Computed values

At the r²SCAN level, a (001) slab of B1 sodium bromide (6.0-Å-thick slab) shows an E_vac − E_VBM of 6.9 eV.
At the HSE06@PBE level, a two-dimensional (2D) nanosheet of In4AlGaSe6 (remark: doubtful) shows an E_vac − E_VBM of 6.4 eV.
At the PBEsol level, a (11-20) slab of Si3Ge2Sn (space group P3m1) (film thickness: 4.0 Å, termination: H) shows an E_vac − E_VBM of 5.0 eV.
At the PBEsol level, the (010) surface of InAlN2 (space group Pmc21) (11.5 Å film) shows an E_vac − E_VBM of 5.3 eV.
At the PBE+D3(BJ) level, the (11-20) surface of Al3PAs2 (space group P3m1) (4.0 Å film) shows an E_vac − E_VBM of 5.8 eV.
According to optB88-vdW, a two-dimensional (2D) nanosheet of BiSbSeTe2 (space group P2/m) (2 layers thick) has an E_vac − E_VBM of 5.2 eV.
According to PBE, a (110) slab of SnS2 (tin disulfide) (space group I-42d) (9.5-Å-thick slab) has an E_vac − E_VBM of 6.1 eV. Experimentally, SnS2 (P-3m1) has an ionisation energy of 6.44 eV (single crystal, 300 K, slight surface contamination, possible band bending, XPS).
According to r²SCAN, a (110) slab of zinc-blende aluminum phosphide (space group F-43m) (3.9-Å-thick slab) has an E_vac − E_VBM of 6.3 eV.